Computed values

scheelite HfGeO4, neutral Ge vacancy, 24-atom cell, from the pure elements by MACE-MPA-0 (machine-learned potential) → E_form 10.55 eV
VCrO3 (space group R3c), neutral vanadium vacancy, 40-atom cell, from the pure elements by PBEsol → E_form 3.27 eV
Pb4S2SeTe (space group P-1), neutral S-on-Se antisite, 32-atom cell, from the pure elements by PET-OMAD-S (machine-learned potential) → E_form 0.03 eV
SnMg6As (space group Amm2), neutral Mg vacancy (next to 2 As and 10 Mg), 32-atom cell, from the pure elements by PET-OMAD-S (machine-learned potential) → E_form 0.23 eV
In3Sc4N7 (space group C2/m), neutral In-on-Sc antisite defect (site 1 of 2), 28-atom cell, from the pure elements by r²SCAN → E_form 4.51 eV
Mg3ICl5 (space group P31m), neutral Cl interstitial, 27-atom cell, from the pure elements by PET-OMat-S+D3(BJ) (machine-learned potential) → E_form 1.17 eV
PbSiGe2 (space group R3m), neutral Pb vacancy, 28-atom cell, from the pure elements by PBEsol → E_form 0.41 eV
β-pyrochlore Os2CsO6, neutral Os vacancy, 36-atom cell, from the pure elements by r²SCAN (remark: doubtful: it includes the strain energy of another functional's geometry) → E_form 4.15 eV
SnGeSi14 (space group Cm), neutral Si vacancy (site 5 of 10), 32-atom cell, from the pure elements by LDA → E_form 2.13 eV
WSiC2 (space group P3m1), neutral C vacancy (next to 4 W), 32-atom cell, from the pure elements by vdW-DF-C09 (remark: doubtful: it includes the strain energy of another functional's geometry) → E_form -0.13 eV
BiSb3Se3Te3 (space group Pm), neutral Bi interstitial, 40-atom cell, from the pure elements by rev-vdW-DF2 (remark: doubtful: it includes the strain energy of another functional's geometry) → E_form 2.46 eV
Ta10Ge3Si3 (space group Fmm2), neutral Ge vacancy (next to 1 Si and 8 Ta), 32-atom cell, from the pure elements by PBE → E_form 1.86 eV